Calculated properties

| Compound | Symmetry | Functional | Theoretical largest energy gap near the Fermi level [eV] | Theoretical energy of the lowest unoccupied state relative to the highest occupied state [eV] |
|---|---|---|---|---|
| Br2HY | R3m, #160 | HSE06+D3(BJ) | 4.596 | 4.596 |
| delafossite CuInO2 | - | SOGGA11 | 0.484 | 0.484 |